DFT results

[HSE06+SOC] LiBiPd2O4 (space group P4/nmm): undoped conductivity over relaxation time (a, 900 K) = 0.00020 ×10¹⁸ per Ω m s, undoped conductivity over relaxation time (c, 900 K) = 0.00021 ×10¹⁸ per Ω m s
[r²SCAN+SOC] ordered HfSe0.5S1.5 (space group P-3m1) (remark: The undoped crystal's own electrons and holes change the coefficient by 10 μV/K or more up to 10¹⁸ per cm³ at 900 K, and the second set's often at heavier doping and lower temperature too. Those values hang on the gap, and on giving electrons and holes the same relaxation time. r2SCAN usually makes a gap too narrow. HSE06 gives these bands a gap of 1.44 eV): undoped conductivity over relaxation time (600 K) = 0.00039 ×10¹⁸ per Ω m s, undoped conductivity over relaxation time (900 K) = 0.020 ×10¹⁸ per Ω m s